{"compound": "LaSeSn", "space_group": "I4/mmm", "method": "r2SCAN", "density of states within about 0.2 eV of the Fermi level [states/eV per atom]": 0.436}
{"compound": "Al2As3In", "space_group": "Cmc2_1", "method": "r2SCAN", "lattice constant a [Å]": 12.30, "lattice constant b [Å]": 7.103, "lattice constant c [Å]": 6.742}